Q: What does MACE-MPA-0 (machine-learned potential) give for Ba2Pd6GaAs (R-3m) (-1.5% uniaxial strain along [0001])?
A: The energy relative to the unstrained cell is 0.658 meV/atom and the uniaxial stress, positive in tension is -0.628 GPa.

Q: What does r2SCAN+rVV10 give for Ni3Sn4 (C2/m) (-1.2% uniaxial strain along [100]) (remark: doubtful: the average over energy may be far from the value at the Fermi level itself, and can even change the other way)?
A: The density of states within about 0.2 eV of the Fermi level is 0.387 states/eV per atom.

Q: What does PET-MAD-S 1.6 (machine-learned potential) give for K2HfPoO6 (Fm-3m)?
A: The shear modulus (Hill average) is 103.5 GPa, the Young's modulus (Hill average) is 254.7 GPa, the elastic constant C11 is 368.4 GPa, the elastic constant C12 is 52.53 GPa, the elastic constant C44 is 77.45 GPa and the Poisson's ratio (Hill average) is 0.231.

Q: What does HSE06 give for UCo4Sn (F-43m)?
A: The formation energy is 0.3 eV per atom.